formula & space group & functional & remark & energy of mixing from YCuSnS3 and YCuSnSe3 in the Ama2 structure [meV/atom] \\
\hline
Y2Cu2Sn2Se5S & P1 & r2SCAN meta-GGA & doubtful: the cells may differ in a second way, such as a distortion that only some of them made, so their differences needn't come from the stated change & 1.072 \\